First-principles data

- HfMo6S8 [R-3]: an independent-particle absorption spectrum (r2SCAN, shifted to HSE06's gap) (remark: by direct transitions alone, 0.10 eV above the indirect gap) photon energy at which the absorption coefficient reaches 1 μm⁻¹ 1.00 eV
- CrHfSbO6 [Pnc2]: r2SCAN+U E_form -2.58 eV per atom
- V8O15F [Pmm2], gap: HSE06, wavelength: 365, period: 100, width: 30, height: 150: r2SCAN+U, with independent particles optical constant n of the film at a wavelength of 365 nm 3.06, film extinction coefficient at 365 nm 0.93
- XeCl2 [I4/mmm]: r²SCAN density 2.35 g/cm³, formation energy ΔEcp relative to the most competing phases 31 meV per atom, E_coh 0.93 eV per atom
- TlCuCdSiS4 [P3_1], temperature: 300: Boltzmann equation in PET-MAD, on a structure that the potential relaxed and DFT didn't mean phonon thermal conductivity κph at 300 K from the Peierls-Boltzmann equation with a learned interatomic potential 0.68 W/(m K), MLIP-BTE lattice thermal conductivity κL in the best-conducting direction at 300 K 0.75 W/(m K), lattice thermal conductivity along the least conductive direction at 300 K (BTE, machine-learned potential) 0.65 W/(m K), MLIP-based Boltzmann-transport lattice thermal conductivity anisotropy (highest/lowest direction) at 300 K 1.16, average lattice thermal conductivity without isotope scattering at 300 K from the Boltzmann transport equation with a machine-learned interatomic potential 0.69 W/(m K), phonon ⟨Γ/ω⟩ at 300 K (MLIP, BTE) 6.23 %
- LiTaI6 [R-3]: HSE theoretical lowest direct bandgap 1.45 eV
- CuGaGeSiP4 [I-4], (112) surface: r²SCAN (remark: may be polar) surface energy 1.16 J/m^2
- Cs3TaO4 [P6_3mc]: PBE0 theoretical band gap 5.00 eV
- 3R-YCuO2: r2SCAN+rVV10 E_form -2.61 eV per atom
- MgAl2SiP4 [Pmn2_1]: r²SCAN density 2.30 g/cm³, E_coh 4.02 eV per atom
- Ta2IrB2 [P4/mbm], (301) surface: r²SCAN electron work function 4.52 eV
- Ta4MoReN4 [P4/mmm]: r²SCAN magnetic moment 0.00 μB/atom